Calculated properties

hexagonal TaN [P6̄2m] (under biaxial strain of +1.6% in the (0001) plane, other dimensions fixed) was studied in r2SCAN, where its avg. NN distance r_NN equals 2.104 Å, its shortest Ta–X distance (X in the first shell) equals 2.063 Å and its first-shell Ta bond distance (max.) equals 2.186 Å. Within r2SCAN, monoclinic FrCs₂I₃Br₆ [C2/m] (lattice fixed to that of FrCs₂I₃Cl₆) is found to have an avg. NN distance r_NN of 2.906 Å and an average Br-site bond length (first coordination sphere) of 2.692 Å. Within r2SCAN, tetragonal Ag₂Rh₃Zn [P4/mmm] (lattice fixed to that of Ag₂Cu₃Zn) is found to have an avg. NN distance r_NN of 2.612 Å and an average nearest-neighbor distance at the 12-coordinate Rh site of 2.697 Å. orthorhombic LuTaO₄ [Cmcm] (lattice fixed to that of LuVO₄) was studied in r2SCAN, where its avg. NN distance r_NN equals 1.888 Å and its average nearest-neighbor distance at the 4-coordinate Ta site equals 1.840 Å.